DFT results

| Compound | Case | Theory | Remark | Result |
|---|---|---|---|---|
| polar orthorhombic (Pca21) ZrO2 with Dy on 18.8% of the cation sites and compensating vacancies on 4.69% of the O sites | stress-free, one quasi-random Zr26Dy6O61 cell | DFT-HSE06 | the polar phase is strongly distorted; a more distorted form of the stress-free polar phase is lower | mean static relative permittivity at constant strain 27.3; clamped static relative permittivity along a (long axis) 22.7; constant-strain static dielectric constant, b-axis component 26.2; κ along the polar axis c (static, fixed strain) 32.8 |
| HfO<sub>2</sub> (Pca2₁) doped with Sn at 6.25% of the cation sublattice | (001) film, biaxial strain ε = -2%, one quasi-random cation arrangement in a Hf<sub>30</sub>Sn<sub>2</sub>O<sub>64</sub> cell | r2SCAN+rVV10 | not checked against measurements | mean static relative permittivity at constant strain 19.3; through-thickness static dielectric constant at fixed strain 20.5; one third of the trace of the optical dielectric tensor 4.74; clamped static relative permittivity along a (long axis) 17.2; constant-strain static dielectric constant, b-axis component 20.2; κ along the polar axis c (static, fixed strain) 20.5 |
| La-doped m-HfO<sub>2</sub> (P21/c), 12.5 cat% La, with 3.12% compensating O vacancies | on a (001) polar-phase template at -2% epitaxial strain, in its own energetically favored orientation, one Hf<sub>28</sub>La<sub>4</sub>O<sub>62</sub> quasirandom configuration | r2SCAN+rVV10 | not checked against measurements | mean static relative permittivity at constant strain 18.6; strain-clamped static relative permittivity normal to the film, longest cell axis out of plane and unique twofold axis in plane 16.6; one third of the trace of the optical dielectric tensor 4.56; smallest principal static relative permittivity, strain-clamped 16.5; intermediate principal static κ at fixed strain 18.5; largest principal static relative permittivity ε^S 20.8 |
| rutile-phase TiO<sub>2</sub> | monodomain C2/c phase in a (111) film, in-plane lattice taken 25% of the way from unstrained to that of WO<sub>2</sub>, ideal rutile axes a ≤ b, fixed cell at 0 K | DFT-PBEsol | the same calculation in r2SCAN+rVV10 missed its lab check; undoped rutile TiO2 comes out much too soft | average static dielectric constant 285; static out-of-plane permittivity 331; static ε<sub>r</sub> (E ∥ a) 177; static permittivity ε<sub>b</sub> 177; total (ionic + electronic) dielectric constant in the c direction 500 |